## KNa2Au3BiSb (R3m)
WC results
remark: without LO-TO splitting
highest Γ-point phonon frequency: 196 1/cm

## L10 PtMn, uniaxial [001] strain of -0.8%
DFT (r2SCAN) results
remark: doubtful: the run may have ended in a false, metastable or unconverged electronic or spin state
mean density of states in a window of roughly ±0.4 eV centred on E_F: 0.332 states/eV per atom
highest phonon frequency at q = 0 for the cell used in the calculation: 219.9 1/cm
max. atomic spin moment m_s: 4.109 μ_B
experimental value: unstrained PtMn (P4/mmm): ordered moment = 4.3 μB (for Mn, atomically ordered)